Calculations on a neutral Al atom on In's site in clean InP(110) (1.47 nm² cell) with r2SCAN+rVV10 yield a ⟨d(Al–host)⟩ for the bonds of Al in the top atomic layer of 2.34 Å, a d_mean of the Al–host bonds, Al in the 2nd atomic layer of 2.40 Å, an average Al–host bond length for Al in the third atomic layer of 2.40 Å, an average bond length between Al and its host neighbors in the fourth atomic layer of 2.40 Å and an average bond length between an Al atom in the sixth atomic layer and its host neighbors of 2.40 Å.